{"compound": "Hf3GeO8", "space_group": "No. 121", "method": "DFT-r2SCAN", "density [g cm⁻³]": 9.43, "formation energy with respect to competing phases [meV atom⁻¹]": 12, "cohesion energy [eV atom⁻¹]": 7.11}
{"compound": "cubic BAs", "method": "HSEsol", "E_form [eV atom⁻¹]": -0.13}
{"compound": "La11V4O26", "space_group": "No. 2", "method": "DFT-r2SCAN", "E_form [eV atom⁻¹]": -3.46}
{"compound": "SbAsSe3", "space_group": "No. 62", "method": "r2SCAN+rVV10", "density [g cm⁻³]": 5.58, "formation energy with respect to competing phases [meV atom⁻¹]": 14, "cohesion energy [eV atom⁻¹]": 2.99}
{"compound": "Tm5Co2Ag", "space_group": "No. 140", "method": "DFT-r2SCAN", "remark": "4f moments left out; the magnetic order is undecided", "maximum on-site magnetic moment [μB]": 0.54, "μ_0M_s [T]": 0.02, "Fermi-level spin polarization magnitude [%]": 18, "FM stabilisation energy against the most favourable competing order [meV per magnetic atom]": 3}
{"compound": "Sr2NdRuO6", "space_group": "P21/c", "system": "(001) surface", "method": "DFT-r2SCAN", "surface energy γ [J/m^2]": 1.09}
{"compound": "SnVO4", "space_group": "No. 65", "method": "PET-OMat corrected by r2SCAN, by classical dynamics", "mean CLTE, 300 K to 1200 K (MD, DFT-corrected potential) [ppm/°C]": 8.7}
{"compound": "pyrochlore Y2Pt2O7", "method": "DFT-r2SCAN", "net magnetic moment μ [μ_B/atom]": 0.00}